formula, space group, system, theory, remark, ²⁹Si isotropic hf coupling (A_xx + A_yy + A_zz)/3 [MHz], axial spin-dipolar term b of the ²⁹Si A-tensor (A∥ = a_iso + 2b) [MHz]
4H-SiC, P63mc, "Si on C's site next to Si on C's site, 4H polytype, charge +1, spin 1/2, on the hexagonal site of C and the hexagonal site of C, about Cs symmetry, nucleus: Si with 2 C at 1.81 Å and 2 Si at 2.17 Å, 2.17 Å from the atom with the most spin", PBEsol on HSE06 geometries, the isotropic part lacks core polarization, -16.9, -20.6